DFT results

r²SCAN run on MoNiRu [P21/m, No. 11] finished: intraband plasma frequency = 4.09 eV, root-mean-square Fermi velocity = 3.25 ×10⁵ m/s, ρ·λ = 10.7 ×10⁻¹⁶ Ω m², smallest principal plasma frequency = 3.73 eV, maximum plasma frequency = 4.45 eV, product of resistivity and electron mean free path along the most favourable axis = 9.86 ×10⁻¹⁶ Ω m²
r2SCAN+rVV10 run on Ba2Pd3AuSb4 [P-4m2, No. 115] finished: intraband plasma frequency = 4.01 eV, root-mean-square Fermi velocity = 5.90 ×10⁵ m/s, ρ·λ = 19.2 ×10⁻¹⁶ Ω m², smallest principal plasma frequency = 2.93 eV, maximum plasma frequency = 4.45 eV, product of resistivity and electron mean free path along the most favourable axis = 15.9 ×10⁻¹⁶ Ω m²
r²SCAN run on PrAuAl [Pnma] finished: intraband plasma frequency = 3.07 eV, root-mean-square Fermi velocity = 3.24 ×10⁵ m/s, ρ·λ = 18.3 ×10⁻¹⁶ Ω m², smallest principal plasma frequency = 2.62 eV, maximum plasma frequency = 3.55 eV, product of resistivity and electron mean free path along the most favourable axis = 13.6 ×10⁻¹⁶ Ω m²
r²SCAN run on Sr3Ni2Zn9 [Immm, No. 71] finished: intraband plasma frequency = 3.98 eV, root-mean-square Fermi velocity = 4.90 ×10⁵ m/s, ρ·λ = 16.9 ×10⁻¹⁶ Ω m², smallest principal plasma frequency = 3.37 eV, maximum plasma frequency = 4.37 eV, product of resistivity and electron mean free path along the most favourable axis = 13.7 ×10⁻¹⁶ Ω m²